formula, symmetry, system, functional, result
CrMnSb2, P-3m1, 121Sb Mössbauer spectrum, DFT (r2SCAN), Sb Mössbauer shift δ (w.r.t. InSb) 0.46 mm/s; e²qQ for Sb -0.64 mm/s; principal EFG component Vzz at the Sb site 1.45 ×10²¹ V/m²; antimony electric field gradient (EFG) asymmetry parameter 0.00
K3Sb, P6_3/mmc, 121Sb Mössbauer spectrum, r2SCAN+rVV10, Sb Mössbauer shift δ (w.r.t. InSb) 0.94 mm/s; e²qQ for Sb -1.30 mm/s; principal EFG component Vzz at the Sb site 2.96 ×10²¹ V/m²; antimony electric field gradient (EFG) asymmetry parameter 0.00
Cu10Mn2Sb4S13, I-42m, 121Sb Mössbauer spectrum, DFT (r2SCAN), Sb Mössbauer shift δ (w.r.t. InSb) -2.69 mm/s; e²qQ for Sb 11.13 mm/s; principal EFG component Vzz at the Sb site -25.4 ×10²¹ V/m²; antimony electric field gradient (EFG) asymmetry parameter 0.27
FrSbCl6, C2/c, 121Sb Mössbauer spectrum, r2SCAN+rVV10, Sb Mössbauer shift δ (w.r.t. InSb) 4.72 mm/s; e²qQ for Sb 0.60 mm/s; principal EFG component Vzz at the Sb site -1.37 ×10²¹ V/m²; antimony electric field gradient (EFG) asymmetry parameter 0.50
Bi3SbS6, Cmc21, 121Sb Mössbauer spectrum, r2SCAN+rVV10, Sb Mössbauer shift δ (w.r.t. InSb) -6.30 mm/s; e²qQ for Sb 6.27 mm/s; principal EFG component Vzz at the Sb site -14.3 ×10²¹ V/m²; antimony electric field gradient (EFG) asymmetry parameter 0.29
SbAsSe3, P2_1/m, 121Sb Mössbauer spectrum, r2SCAN+rVV10, Sb Mössbauer shift δ (w.r.t. InSb) -5.48 mm/s; e²qQ for Sb 8.36 mm/s; principal EFG component Vzz at the Sb site -19.1 ×10²¹ V/m²; antimony electric field gradient (EFG) asymmetry parameter 0.05
Sr6CuSb2, P-62m, 121Sb Mössbauer spectrum, r2SCAN+rVV10, Sb Mössbauer shift δ (w.r.t. InSb) 1.31 mm/s; e²qQ for Sb -0.07 mm/s; principal EFG component Vzz at the Sb site 0.159 ×10²¹ V/m²; antimony electric field gradient (EFG) asymmetry parameter 0.00
Pd4Sb, Cmmm, 121Sb Mössbauer spectrum, DFT (r2SCAN), Sb Mössbauer shift δ (w.r.t. InSb) 1.64 mm/s; e²qQ for Sb 1.97 mm/s; principal EFG component Vzz at the Sb site -4.48 ×10²¹ V/m²; antimony electric field gradient (EFG) asymmetry parameter 0.52
Ni6AlSb, P4/mmm, 121Sb Mössbauer spectrum, DFT (r2SCAN), Sb Mössbauer shift δ (w.r.t. InSb) 2.73 mm/s; e²qQ for Sb -1.90 mm/s; principal EFG component Vzz at the Sb site 4.34 ×10²¹ V/m²; antimony electric field gradient (EFG) asymmetry parameter 0.00
Ti5CuSb2, I4/mcm, 121Sb Mössbauer spectrum, DFT (r2SCAN), Sb Mössbauer shift δ (w.r.t. InSb) 2.25 mm/s; e²qQ for Sb -5.26 mm/s; principal EFG component Vzz at the Sb site 12.0 ×10²¹ V/m²; antimony electric field gradient (EFG) asymmetry parameter 0.81
Ba3Sr3Sb2P4, P-62m, 121Sb Mössbauer spectrum, r2SCAN+rVV10, Sb Mössbauer shift δ (w.r.t. InSb) 0.51 mm/s; e²qQ for Sb -19.13 mm/s; principal EFG component Vzz at the Sb site 43.6 ×10²¹ V/m²; antimony electric field gradient (EFG) asymmetry parameter 0.00
AlVSbO6, P42nm, 121Sb Mössbauer spectrum, DFT (r2SCAN), Sb Mössbauer shift δ (w.r.t. InSb) 7.95 mm/s; e²qQ for Sb -1.91 mm/s; principal EFG component Vzz at the Sb site 4.35 ×10²¹ V/m²; antimony electric field gradient (EFG) asymmetry parameter 0.38
Ag6AuSb, P-1, 121Sb Mössbauer spectrum, DFT (r2SCAN), Sb Mössbauer shift δ (w.r.t. InSb) -1.61 mm/s; e²qQ for Sb 0.78 mm/s; principal EFG component Vzz at the Sb site -1.78 ×10²¹ V/m²; antimony electric field gradient (EFG) asymmetry parameter 0.16
Hf2CoSb, P2_1/m, 121Sb Mössbauer spectrum, DFT (r2SCAN), Sb Mössbauer shift δ (w.r.t. InSb) 2.25 mm/s; e²qQ for Sb 0.85 mm/s; principal EFG component Vzz at the Sb site -1.94 ×10²¹ V/m²; antimony electric field gradient (EFG) asymmetry parameter 0.25
Sb2O(SO4)2, P4_12_12, 121Sb Mössbauer spectrum, DFT (r2SCAN), Sb Mössbauer shift δ (w.r.t. InSb) -7.36 mm/s; e²qQ for Sb 21.33 mm/s; principal EFG component Vzz at the Sb site -48.7 ×10²¹ V/m²; antimony electric field gradient (EFG) asymmetry parameter 0.09
alpha-Cs3Sb2Cl9, P-3m1, 121Sb Mössbauer spectrum, r2SCAN+rVV10, Sb Mössbauer shift δ (w.r.t. InSb) -9.48 mm/s; e²qQ for Sb 2.38 mm/s; principal EFG component Vzz at the Sb site -5.43 ×10²¹ V/m²; antimony electric field gradient (EFG) asymmetry parameter 0.00
YSbO2S, P2_1/m, 121Sb Mössbauer spectrum, DFT (r2SCAN), Sb Mössbauer shift δ (w.r.t. InSb) -6.09 mm/s; e²qQ for Sb 11.45 mm/s; principal EFG component Vzz at the Sb site -26.1 ×10²¹ V/m²; antimony electric field gradient (EFG) asymmetry parameter 0.33
β-Ni3Sb, Fm-3m, 121Sb Mössbauer spectrum, DFT (r2SCAN), Sb Mössbauer shift δ (w.r.t. InSb) 3.57 mm/s; e²qQ for Sb 0.00 mm/s
Zr10RhSnSb4, I422, 121Sb Mössbauer spectrum, DFT (r2SCAN), Sb Mössbauer shift δ (w.r.t. InSb) 2.22 mm/s; e²qQ for Sb -5.39 mm/s; principal EFG component Vzz at the Sb site 12.3 ×10²¹ V/m²; antimony electric field gradient (EFG) asymmetry parameter 0.83
paraelectric SbSI, Pnma, 121Sb Mössbauer spectrum, r2SCAN+rVV10, Sb Mössbauer shift δ (w.r.t. InSb) -6.40 mm/s; e²qQ for Sb 8.79 mm/s; principal EFG component Vzz at the Sb site -20.0 ×10²¹ V/m²; antimony electric field gradient (EFG) asymmetry parameter 0.09
CaZnSbF, P4/nmm, 121Sb Mössbauer spectrum, DFT (r2SCAN), Sb Mössbauer shift δ (w.r.t. InSb) 0.90 mm/s; e²qQ for Sb -1.95 mm/s; principal EFG component Vzz at the Sb site 4.44 ×10²¹ V/m²; antimony electric field gradient (EFG) asymmetry parameter 0.00
Ca2AuSb, Amm2, 121Sb Mössbauer spectrum, r2SCAN+rVV10, Sb Mössbauer shift δ (w.r.t. InSb) 1.21 mm/s; e²qQ for Sb 6.34 mm/s; principal EFG component Vzz at the Sb site -14.5 ×10²¹ V/m²; antimony electric field gradient (EFG) asymmetry parameter 0.39
Ag6AlSb, P4/mmm, 121Sb Mössbauer spectrum, DFT (r2SCAN), Sb Mössbauer shift δ (w.r.t. InSb) -1.29 mm/s; e²qQ for Sb -1.79 mm/s; principal EFG component Vzz at the Sb site 4.08 ×10²¹ V/m²; antimony electric field gradient (EFG) asymmetry parameter 0.00
LuSbI6, C2, 121Sb Mössbauer spectrum, r2SCAN+rVV10, Sb Mössbauer shift δ (w.r.t. InSb) -8.46 mm/s; e²qQ for Sb 0.56 mm/s; principal EFG component Vzz at the Sb site -1.28 ×10²¹ V/m²; antimony electric field gradient (EFG) asymmetry parameter 0.20
La6SbP4, Cmcm, 121Sb Mössbauer spectrum, r2SCAN+rVV10, Sb Mössbauer shift δ (w.r.t. InSb) 1.15 mm/s; e²qQ for Sb 3.74 mm/s; principal EFG component Vzz at the Sb site -8.52 ×10²¹ V/m²; antimony electric field gradient (EFG) asymmetry parameter 0.66
SrScSb, P4/nmm, 121Sb Mössbauer spectrum, r2SCAN+rVV10, Sb Mössbauer shift δ (w.r.t. InSb) 1.75 mm/s; e²qQ for Sb -1.73 mm/s; principal EFG component Vzz at the Sb site 3.94 ×10²¹ V/m²; antimony electric field gradient (EFG) asymmetry parameter 0.00
ZrSb4O12, I4/mmm, 121Sb Mössbauer spectrum, DFT (r2SCAN), Sb Mössbauer shift δ (w.r.t. InSb) 8.67 mm/s; e²qQ for Sb 5.21 mm/s; principal EFG component Vzz at the Sb site -11.9 ×10²¹ V/m²; antimony electric field gradient (EFG) asymmetry parameter 0.58
Ba6Sb2PN, P2_1/c, 121Sb Mössbauer spectrum, r2SCAN+rVV10, Sb Mössbauer shift δ (w.r.t. InSb) 1.00 mm/s; e²qQ for Sb 1.84 mm/s; principal EFG component Vzz at the Sb site -4.20 ×10²¹ V/m²; antimony electric field gradient (EFG) asymmetry parameter 0.87
Sr5Al5Sb, P-6m2, 121Sb Mössbauer spectrum, DFT (r2SCAN), Sb Mössbauer shift δ (w.r.t. InSb) 0.83 mm/s; e²qQ for Sb 1.23 mm/s; principal EFG component Vzz at the Sb site -2.81 ×10²¹ V/m²; antimony electric field gradient (EFG) asymmetry parameter 0.00
Ca5Sb2P, Pnma, 121Sb Mössbauer spectrum, r2SCAN+rVV10, Sb Mössbauer shift δ (w.r.t. InSb) 1.60 mm/s; e²qQ for Sb -1.59 mm/s; principal EFG component Vzz at the Sb site 3.62 ×10²¹ V/m²; antimony electric field gradient (EFG) asymmetry parameter 0.91
rock-salt YSb, Fm-3m, 121Sb Mössbauer spectrum, r2SCAN+rVV10, Sb Mössbauer shift δ (w.r.t. InSb) 1.48 mm/s; e²qQ for Sb 0.00 mm/s
half-Heusler TiRhSb, F-43m, 121Sb Mössbauer spectrum, DFT (r2SCAN), Sb Mössbauer shift δ (w.r.t. InSb) 2.62 mm/s; e²qQ for Sb 0.00 mm/s